Simulation summary

BaTiO$_{2}$S (P4/mmm) by GW (G0W0 from PBEsol) => calculated E$_{g}$ (direct) 1.854 eV
MgI2, sheet by DFT-PBEsol => calculated E$_{g}$ 3.6 eV
cobalt ditelluride (P6$_{3}$/mmc) by rev-vdW-DF2 => ΔE$_{f}$ -0.1 eV atom⁻¹; vs observed: CoTe2 (Pnnm): formation enthalpy = -19.5 kcal/mol (measured at 603-723 K, corrected to 298 K with estimated heat capacity change, emf cell)
ordered W$_{0.25}$Mo$_{0.75}$N (P$\bar{6}$m2) by DFT-PBEsol => ΔE$_{f}$ -0.6 eV atom⁻¹
MgZnHfSnO$_{6}$ (R3), +1.2% uniaxial strain along [0001] by DFT-r2SCAN => volume 11 Å³ per atom
tetragonal PbTiO3 (P4mm) by DFT-PBEsol => a-axis lattice constant 3.862 Å, density ρ 7.925 g cm⁻³, ⟨d$_{NN}$⟩ 1.991 Å, distance from titanium to the furthest atom in its first coordination sphere 1.967 Å; vs observed: a = 3.897, c = 4.144 Å (tetragonal), density = 7.94 g/cm³
CuGaSSe (Cc), -0.75% biaxial strain in the (001) plane by PET-OMat-S (machine-learned potential) => volume 21 Å³ per atom
Ag3Zn2 (R-3m) by DFT-PBE => ΔE$_{f}$ 0.0 eV atom⁻¹